Calculated properties

At the r2SCAN meta-GGA level, the (010) surface of Pr(SO4)Cl (P21/c) (ending in Pr over O) shows a Pr surface-atom displacement along the outward normal, referenced to the slab center of -0.50 Å. According to r2SCAN meta-GGA, a complex of a substitutional magnesium impurity at the silicon site and a substitutional titanium impurity at the silicon site in beta-silicon nitride (P63/m, #176) (remark: some electrons of Mg_Si–Ti_Si(-3) may be the host's own) has a trap level Et − Ev (-3/-2) of 4.50 eV. At the HSE06 hybrid DFT level, interstitial O in Bi4Ge3O12 (I-43d) (remark: further charges may be stable) shows a trap level Et − Ev (0/+1) of 0.80 eV, a donor ionization energy (0/+1) of 4.15 eV, a trap level Et − Ev (-2/0) of 2.00 eV and a trap depth Ec − Et (-2/0) of 2.95 eV. According to r2SCAN+rVV10, monoclinic Nb2SnTe4 (P21/c, #14) has an E_exf of 19.2 meV/Å², an exfoliation energy per atom of 75 meV/atom and a depth of the monolayer valence band maximum below the vacuum level of 4.74 eV. At the r2SCAN meta-GGA level, the (210) rock salt calcium sulfide surface (CaS-terminated, with CaS beneath) shows an E_surf of 0.82 J m⁻². According to HSE06 hybrid DFT, the (1-11) triclinic Ge3PO4F3 surface (P1, #1) (terminated by O (out of OF), with GeOF beneath, from the bulk band edges) has a conduction band minimum below the vacuum level of 2.54 eV. According to DD-RSH-CAM, a substitutional tellurium impurity at the antimony site in half-Heusler PtTbSb (remark: further charges may be stable; 4f levels left out) has a trap level Et − Ev (0/+1) of 0.69 eV and a donor ionization energy (0/+1) of 0.00 eV. At the r2SCAN with HSE06 band edges level, a scandium antisite on the tellurium site in orthorhombic ScTeO3F (Pnna, #52) shows an unpaired electron count at charge +1 of 0.00, an unpaired electron count at charge 0 of 1 and an unpaired electron count at charge -1 of 0.00. At the r2SCAN+rVV10 level, the (0001) rhombohedral antimony(III) telluride surface (R-3m, #166) (Te-terminated, with Sb beneath, from the bulk band edges) shows a conduction band minimum below the vacuum level of 4.34 eV. According to HSE06 hybrid DFT, a substitutional silicon impurity at the aluminum site in monoclinic AlGaCu2Se2S2 (C2, #5) (remark: further charges may be stable) has a trap level Et − Ev (-1/+1) of 2.02 eV and a trap depth Ec − Et (-1/+1) of 0.15 eV. According to HSE06 hybrid DFT, a complex of a substitutional indium impurity at the cadmium site and a hydrogen interstitial in CdTe (cadmium telluride) has an Eb (EF at the VBM, positive means attraction) of -0.38 eV, an Eb (EF at midgap, positive means attraction) of -0.38 eV, an Eb (EF at the CBM, positive means attraction) of 0.78 eV and an Eb (neutral defects, positive means attraction) of 1.13 eV. At the HSE06 hybrid DFT level, a substitutional boron impurity at the dysprosium site in bixbyite dysprosia (Wyck. 8a, frac. coords. 0 0 0) (remark: 4f levels left out) shows a trap level Et − Ev (+3/+4) of 0.68 eV, a trap depth Ec − Et (+3/+4) of 4.80 eV, a trap level Et − Ev (0/+1) of 0.96 eV, a donor ionization energy (0/+1) of 4.52 eV, an acceptor ionization energy (-1/0) of 5.11 eV and a trap depth Ec − Et (-1/0) of 0.37 eV.